Within r2SCAN+rVV10, initially adsorbate-free monoclinic ZrO2(001) (restructured, HBr uptake of 0.9 molecules nm⁻²) (lateral cell area of 1.07 nm²) is found to have a mean QTAIM (Bader) atomic charge in the starting surface, surface O subsequently bonded to 1 added H of -1.27 e, a mean Bader charge of surface O bonded to 1 added H, after modification of -1.29 e, a ⟨d(O–Zr)⟩ of the intact back bonds before modification for surface O bonded to 1 of the added H atoms of 1.993 Å and a dbb(O–Zr), mean over intact back bonds, after modification, surface O bonded to 1 added H of 2.193 Å.
Within r2SCAN+rVV10, a rearranged form of bare β-Si3N4(0001), after adsorbing 2.7 HF per nm² (1.50 nm² cell) (remark: a rebuilt layer, which a real surface needn't reach) is found to have a mean QTAIM (Bader) atomic charge in the starting surface, surface N subsequently bonded to 1 added H of -2.25 e, a mean Bader charge of surface N bonded to 1 added H, after modification of -1.98 e, a ⟨d(N–Si)⟩ of the intact back bonds before modification for surface N bonded to 1 of the added H atoms of 1.653 Å and a dbb(N–Si), mean over intact back bonds, after modification, surface N bonded to 1 added H of 1.748 Å.
Within r2SCAN+rVV10, the 4H-SiC(000-1) slab whose top C atoms each carry one H, after adsorbing 8.1 H per nm² (lateral cell area of 0.98 nm²) (remark: a rebuilt layer, which a real surface needn't reach; on the hexagonally stacked one of this polytype's two terraces) is found to have an average Bader charge before modification on lifted surface Si bonded to 3 added H of 2.91 e, a mean Bader charge after the modification, lifted surface Si bonded to 3 H of the added atoms of 2.80 e, a mean intact Si–C back-bond length prior to modification for a raised surface Si atom that binds 3 added H of 1.873 Å and a mean bond length after surface treatment for the retained back bonds to carbon of a lifted surface silicon atom binding 3 added H of 1.862 Å.